| Compound | Case | Functional | Result |
|---|---|---|---|
| aqueous [ReO3(OH)(H2O)] | distorted trigonal bipyramidal, singlet | B3LYP-D4/C-PCM with no outer waters | length of the O–H bond to the most positive H atom 0.975 angstrom; vibrational ZPE 125.7 kJ mol⁻¹; Re coordination number 5 |
| aqueous [SnF3(OH)2(H2O)]⁻ ion | singlet octahedral complex | B3LYP-D4/C-PCM with no outer waters | length of the O–H bond to the most positive H atom 0.973 angstrom; vibrational ZPE 145.6 kJ mol⁻¹; Sn coordination number 6 |
| aqueous [Cd(NO3)2(H2O)4] | pentagonal bipyramidal, singlet, ligand bound by 3 O; ligand, in any protonation state: nitrate | B3LYP-D4/C-PCM with no outer waters | length of the O–H bond to the most positive H atom 0.972 angstrom; vibrational ZPE 333.8 kJ mol⁻¹; Cd coordination number 7 |
| uncharged aqueous species [Si(C4H4O5)(OH)2(H2O)] | trigonal bipyramidal, singlet, ligand bound by 1 alcohol O and 1 carboxyl O, protonated at carboxyl O; ligand, in any protonation state: L-malate | B3LYP-D4/C-PCM with no outer waters | length of the O–H bond to the most positive H atom 0.974 angstrom; vibrational ZPE 379.1 kJ mol⁻¹; Si coordination number 5 |
| aqueous-phase [Fe(CN)(H2O)5]2+ | octahedral, sextet, ligand bound by 1 C; ligand, in any protonation state: cyanide | B3LYP-D4/C-PCM with no outer waters | length of the O–H bond to the most positive H atom 0.974 angstrom; vibrational ZPE 344.5 kJ mol⁻¹; Fe coordination number 6 |
| aqueous-phase [In(C4H4NO2)(H2O)5]2+ | octahedral, singlet, ligand bound by 1 amide N; ligand, in any protonation state: succinimidate | B3LYP-D4/C-PCM with no outer waters | length of the O–H bond to the most positive H atom 0.974 angstrom; vibrational ZPE 539.5 kJ mol⁻¹; In coordination number 6 |
| aqueous-phase [Al(C6H8N3O2)(H2O)3]2+ | octahedral, singlet, ligand bound by 1 amine N, 1 carboxyl O and 1 ring N, protonated at ring N; ligand, in any protonation state: L-histidinate | B3LYP-D4/C-PCM with no outer waters | length of the O–H bond to the most positive H atom 0.973 angstrom; vibrational ZPE 605.0 kJ mol⁻¹; Al coordination number 6 |
| aqueous [SnCl2(OH)3(H2O)]⁻ ion | singlet octahedral complex | B3LYP-D4/C-PCM with no outer waters | length of the O–H bond to the most positive H atom 0.972 angstrom; vibrational ZPE 171.2 kJ mol⁻¹; Sn coordination number 6 |
| aqueous [NiCl3(H2O)3]⁻ ion | six-coordinate octahedral, total spin 1 | B3LYP-D4/C-PCM with no outer waters | length of the O–H bond to the most positive H atom 0.973 angstrom; vibrational ZPE 199.4 kJ mol⁻¹; Ni coordination number 6 |
| [VO2(H2O)4]+ in aqueous media | S = 0 state in a distorted octahedral environment | B3LYP-D4/C-PCM with no outer waters | length of the O–H bond to the most positive H atom 0.973 angstrom; vibrational ZPE 280.5 kJ mol⁻¹; V coordination number 6 |
| [Ti(C2O4)(OH)(H2O)3]+ in aqueous media | distorted octahedral, singlet, ligand bound by 2 carboxyl O; ligand, in any protonation state: oxalate | B3LYP-D4/C-PCM with no outer waters | length of the O–H bond to the most positive H atom 0.973 angstrom; vibrational ZPE 301.0 kJ mol⁻¹; Ti coordination number 6 |
| aqueous [Si(C2H4NO2)2(OH)3]⁻ ion | trigonal bipyramidal, singlet, ligand bound by 2 amine N; ligand, in any protonation state: glycinate | B3LYP-D4/C-PCM with no outer waters | length of the O–H bond to the most positive H atom 0.967 angstrom; vibrational ZPE 490.2 kJ mol⁻¹; Si coordination number 5 |
| aqueous [Mn(C3H4N2)(OH)(H2O)4]⁺ | octahedral, sextet, ligand bound by 1 ring N, protonated at ring N; ligand, in any protonation state: pyrazole | B3LYP-D4/C-PCM with no outer waters | length of the O–H bond to the most positive H atom 0.971 angstrom; vibrational ZPE 470.4 kJ mol⁻¹; Mn coordination number 6 |
| aqueous-phase [Ru(NH3)4(H2O)2]2+ | singlet octahedral complex | B3LYP-D4/C-PCM with no outer waters | length of the O–H bond to the most positive H atom 0.971 angstrom; vibrational ZPE 540.4 kJ mol⁻¹; Ru coordination number 6 |
| [Ti(C2O4)2(OH)2]²⁻ anion in water | distorted octahedral, singlet, ligand bound by 4 carboxyl O; ligand, in any protonation state: oxalate | B3LYP-D4/C-PCM with no outer waters | length of the O–H bond to the most positive H atom 0.970 angstrom; vibrational ZPE 205.2 kJ mol⁻¹; Ti coordination number 6 |
| [Cu(SO4)(OH)]²⁻ anion in water | linear, singlet, ligand bound by 1 sulfuryl O; ligand, in any protonation state: sulfate | B3LYP-D4/C-PCM with no outer waters | length of the O–H bond to the most positive H atom 0.969 angstrom; vibrational ZPE 74.7 kJ mol⁻¹; Cu coordination number 2 |
| aqueous [TaOCl(OH)3(H2O)]⁻ ion | S = 0 state in a distorted octahedral environment | B3LYP-D4/C-PCM with no outer waters | length of the O–H bond to the most positive H atom 0.972 angstrom; vibrational ZPE 174.8 kJ mol⁻¹; Ta coordination number 6 |
| aqueous [AuCl3(H2O)] | square planar, singlet | B3LYP-D4/C-PCM with no outer waters | length of the O–H bond to the most positive H atom 0.978 angstrom; vibrational ZPE 76.5 kJ mol⁻¹; Au coordination number 4 |
| uncharged aqueous species [Zr(O2)2(H2O)4] | distorted dodecahedral, singlet, ligand bound by 4 O; ligand, in any protonation state: peroxide | B3LYP-D4/C-PCM with no outer waters | length of the O–H bond to the most positive H atom 0.971 angstrom; vibrational ZPE 283.0 kJ mol⁻¹; Zr coordination number 8 |
| aqueous [Ti(C3H2O4)(OH)3(H2O)]⁻ ion | distorted octahedral, singlet, ligand bound by 2 carboxyl O; ligand, in any protonation state: malonate | B3LYP-D4/C-PCM with no outer waters | length of the O–H bond to the most positive H atom 0.971 angstrom; vibrational ZPE 306.1 kJ mol⁻¹; Ti coordination number 6 |
| aqueous [MoO2Cl2(OH)(H2O)]⁻ ion | S = 0 state in a distorted octahedral environment | B3LYP-D4/C-PCM with no outer waters | length of the O–H bond to the most positive H atom 0.971 angstrom; vibrational ZPE 121.4 kJ mol⁻¹; Mo coordination number 6 |
| uncharged aqueous species [TaF4(OH)(H2O)] | singlet octahedral complex | B3LYP-D4/C-PCM with no outer waters | length of the O–H bond to the most positive H atom 0.973 angstrom; vibrational ZPE 117.1 kJ mol⁻¹; Ta coordination number 6 |
| [Sn(C2H4O2)(OH)(H2O)2]+ in aqueous media | distorted seesaw, singlet, ligand bound by 1 carboxyl O, protonated at carboxyl O; ligand, in any protonation state: acetate | B3LYP-D4/C-PCM with no outer waters | length of the O–H bond to the most positive H atom 0.973 angstrom; vibrational ZPE 320.3 kJ mol⁻¹; Sn coordination number 4 |
| [Co(C2H3O3)(H2O)4]+ in aqueous media | octahedral, quartet, ligand bound by 1 alcohol OH and 1 carboxyl O, protonated at coordinated alcohol O; ligand, in any protonation state: glycolate | B3LYP-D4/C-PCM with no outer waters | length of the O–H bond to the most positive H atom 0.971 angstrom; vibrational ZPE 404.5 kJ mol⁻¹; Co coordination number 6 |